DFT-LDA predicts that neutral Si on the Pt site (10-fold site) in trigonal Ca₂Pt₆Si₃ (P31m) (supercell size: 33 atoms) has a mean density of states in a window of roughly ±0.4 eV centred on E_F of 0.430 states/eV per atom. DFT (r2SCAN) gives Sb substituting for As in trigonal CaYNi₂As₂ (P3̄m1) (dopant: Sb, 12.5%) a mean density of states in a window of roughly ±0.4 eV centred on E_F of 0.494 states/eV per atom.